According to r²SCAN+rVV10, the reaction RuO4 → RuO3* + O* at a full inhibitor layer of pyrrole (bound by pyrrole → C4H4N* + ½ H2; 3.9 per nm²), less one molecule per cell, on pristine (100) surface of TiN (in-plane cell area 1.78 nm²) (remark: an unconfirmed saddle; the inhibitors move aside, over an unknown barrier) has a Bader charge on the reacting Ti atom in the transition state of 1.96 e, a Bader charge on the reacting Ru atom in the transition state of 1.48 e and a Bader charge on the reacting O atom in the transition state of -0.99 e.

At the r²SCAN+rVV10 level, the etch step *TiF2 + *O + HF(g) + H2O(g) → *TiF2-F + *O-H + H2O(g) (HF splitting its H-F bond over TiF2 and O, with H2O as the proton's relay) on fluorinated anatase TiO2(101), with 5.2 terminal F and 5.2 bridging F per nm² (1.16 nm² slab cell) (remark: the saddle covers only a later part of the step) shows a Bader charge on the reacting Ti atom in the transition state of 2.43 e and a Bader charge on the reacting F atom in the transition state of -0.69 e.

According to r²SCAN+rVV10, the etch step *OH + *OH → *O + H2O(g) (H2O forming from OH and a neighbouring OH; once the site has reacted with 2 HCl) on SrTiO₃(001) (tetragonal phase, SrO termination, no adsorbates) (1.21 nm² slab cell) (remark: the saddle covers only a later part of the step) has a Bader charge on the reacting Ti atom in the transition state of 2.27 e and a Bader charge on the reacting H atom in the transition state of 0.62 e.

At the r²SCAN+rVV10 level, the reaction MoO2Cl2 → MoO2Cl* + Cl* at a full inhibitor layer of 3-hexyne (bound by hexyne → C6H9* + H*; 2.6 per nm²), less one molecule per cell, on bare C54-phase TiSi₂(001) (in-plane cell area 1.57 nm²) (remark: the slab has a lower form) shows a Bader charge on the reacting Ti atom in the transition state of 1.39 e, a Bader charge on the reacting Si atom in the transition state of -0.58 e, a Bader charge on the reacting Mo atom in the transition state of 1.86 e and a Bader charge on the reacting Cl atom in the transition state of -0.63 e.

According to r²SCAN+rVV10, the reaction TiCl4 → TiCl3* + Cl* (dissociative adsorption) on Ru(0001)-(2×2)-O surface (0.25 ML, hcp sites) (in-plane supercell area 1.01 nm²) (remark: the saddle may be that of another motion) has a Bader charge on the reacting Ti atom in the transition state of 1.90 e and a Bader charge on the reacting Cl atom in the transition state of -0.48 e.